DFT results

Calculations on monoclinic Mg5S3Cl4 [C2/m] (non-spin-polarized) with r2SCAN yield a ρ_calc of 2.43 g/cc and a cohesion energy of 3.77 eV/atom. With r2SCAN, we obtain for tetragonal Pd2CaSi2 [I4/mmm] a heat of formation of -0.81 eV/atom.